First-principles data

Formula  Space group  System  Method  Result
SrRuTeO6  P312  -  r2SCAN+D3(BJ)  maximum local spin moment 1.297 Bohr magnetons
SiGe3N4  Pm  -  r2SCAN+D3(BJ)  formation enthalpy -0.31 eV atom⁻¹
Ga2S2Te  R3m  on the lattice of Sb2S2Te  r2SCAN+rVV10  density of states N(E) averaged over approximately E<sub>F</sub> ± 0.2 eV 0.213 states/eV per atom
trigonal VPbAsO<sub>6</sub>  P312  -  PET-OMat-S (machine-learned potential)  mean atomic volume 13.3 A^3/atom
trigonal Cd<sub>3</sub>Mg<sub>3</sub>Se<sub>5</sub>Te  P3m1  under uniaxial strain of -2.4% in the [0001] direction  r2SCAN  theoretical VBM–CBM gap 1.12 eV
tetragonal AuPd<sub>2</sub>Sc<sub>3</sub>  P4/mmm  in the Sc<sub>3</sub>Pd<sub>2</sub>Ni lattice  PBEsol  density of states N(E) averaged over approximately E<sub>F</sub> ± 0.2 eV 0.719 states/eV per atom; polarization-averaged intraband plasma energy 6.165 eV; ab-plane unscreened plasma frequency 6.376 eV; intraband plasma energy for polarisation parallel to the c axis 5.721 eV; ⟨ρλ⟩ (orientational average) 7.770 10⁻¹⁶ Ω m²; basal-plane ρλ 7.414 10⁻¹⁶ Ω m²
rhombohedral ordered PbSe<sub>0.8</sub>Te<sub>0.2</sub>  R3m  -  BEEF-vdW  formation enthalpy -0.40 eV atom⁻¹
hexagonal CuTiGe  P-62m  -  PET-MAD-S 1.6 (machine-learned potential)  G<sub>H</sub> 52.44 GPa; Young's modulus E in the Hill approximation 139.0 GPa; elastic constant C<sub>11</sub> 188.8 GPa; elastic constant C<sub>12</sub> 85.63 GPa; elastic constant C<sub>13</sub> 120.6 GPa; elastic constant C<sub>33</sub> 161.1 GPa
HgSnBiAs  I212121  -  r2SCAN+SOC  formation enthalpy 0.04 eV atom⁻¹
orthorhombic ZnCa<sub>3</sub>O<sub>4</sub>  Cmmm  -  PBE0-1/3  theoretical VBM–CBM gap 6.12 eV
rhombohedral SnCdPb<sub>2</sub>Te<sub>4</sub>  R-3m  -  B3LYP  theoretical VBM–CBM gap 0.93 eV
trigonal ordered Al<sub>0.5</sub>Ga<sub>1.5</sub>NAs  P3m1  under 4 GPa pressure  PBEsol+D3  density of states N(E) averaged over approximately E<sub>F</sub> ± 0.2 eV 0.085 states/eV per atom